First-principles data

Mg2AuAg in No. 123, cadmium atom occupying a magnesium lattice site (Cd_Mg), substituted fraction x = 1/16 by r2SCAN-L → D(E) averaged from about 0.4 eV below to about 0.4 eV above EF 0.283 states/eV per atom
Ta3W2Fe in No. 123, osmium atom occupying an iron lattice site (Os_Fe), substituted fraction x = 1/4 by DFT (PBEsol) → D(E) averaged from about 0.4 eV below to about 0.4 eV above EF 0.637 states/eV per atom, spin polarisation of the electronic states near the Fermi level 16.82 %, net spin magnetisation per cell 1.977 μB, maximum spin magnetic moment on a single atom 1.070 μB
B19 MoRh in No. 51 by HISS → D(E) averaged from about 0.2 eV below to about 0.2 eV above EF 0.639 states/eV per atom, mean carrier speed at the Fermi energy 6.424 10⁵ m/s
ZrTa2Al4 in No. 139, neutral antisite zirconium on the aluminum sublattice (Zr_Al), pure-element reservoirs, 28-atom supercell by DFT (PBEsol) → E_form 1.68 eV
Lu4SeS3 in No. 221 by SOGGA → computed band gap Eg 0.00 eV
AgTe3I in Pmna by DFT-LDA → computed largest energy gap near the Fermi level 0.909 eV, computed E_gap (HOMO-LUMO) 0.909 eV
SnGe3SeTe3 in No. 6, neutral antisite selenium on the tellurium sublattice (Se_Te) (site 1 of 3), pure-element reservoirs, 32-atom supercell by r2SCAN meta-GGA → E_form -0.17 eV
ZrAgZn2 in No. 225 by r2SCAN meta-GGA → a-axis length 6.426 Å, density 8.255 g/cm³, mean nearest-neighbour distance 2.783 Å, smallest interatomic separation 2.783 Å
V2WMoS8 in No. 156, neutral vanadium self-interstitial, periodic cell with 36 atoms by PBEsol+DMFT → largest local d moment surviving at long times in the paramagnet 2.380 μB, maximum instantaneous local moment of a d shell 2.719 μB
TaNbCo in Fmmm, (110) surface, 4.3 Å film by r2SCAN+rVV10 → D(E) averaged from about 0.2 eV below to about 0.2 eV above EF 1.185 states/eV per atom
AsP, freestanding sheet by r2SCAN+D3(BJ)-ATM → ionization potential 6.02 eV
CdSn3Te4 (110) surface in No. 123, 6.2 Å thin film by HISS (remark: doubtful) → electron affinity χ 3.97 eV